Calculated properties

ZrCoGe (P4/nmm), (100) surface, 3.8 Å film by MACE-MPA-0 (machine-learned potential) → surface energy 1.96 J/m^2
(110)-oriented N5 Nb1 Y4 surface (I4, no. 79), 10.6 Å film by PET-OMat-S (machine-learned potential) → surface energy 1.39 J/m^2
Ba3 O5 Si1 (P$\bar{4}$3m, no. 215), aluminum-on-silicon substitution, 1 in 4 by r²SCAN → unit-cell parameter a 5.491 Å, doped-site bond distance d$_{avg}$, averaged over the 4 nearest neighbours 1.780 Å, lattice volume change on a per-atom basis 0.130 %
C3 Hf2 Zr2 (P$\bar{1}$, no. 2), neutral missing zirconium atom, 28-atom cell by GGA-PBEsol → D(E) averaged from about 0.4 eV below to about 0.4 eV above E$_F$ 0.385 states/eV per atom
C1 N5 Ta5 V1 (P3m1, no. 156), neutral missing tantalum atom (site 2 of 5), 48-atom cell by TASK → D(E) averaged from about 0.4 eV below to about 0.4 eV above E$_F$ 0.236 states/eV per atom
Mg3 Sc1 Zr2 (C2/m, no. 12), neutral missing magnesium atom (next to 8 Mg, 2 Sc and 2 Zr), 36-atom cell, from the pure elements by PET-MAD-S 1.6 (machine-learned potential) → defect formation energy 1.32 eV
(11$\bar{2}$0)-oriented Cl6 Cs1 Pb1 Tl1 surface (P312, no. 149), 3.6 Å film by GGA-PBEsol → surface energy 0.13 J/m^2
I3 Li2 Tl1 (P$\bar{4}$m2, no. 115), neutral missing iodine atom (4-fold site), 48-atom cell, from the pure elements by r²SCAN+rVV10 → defect formation energy 4.36 eV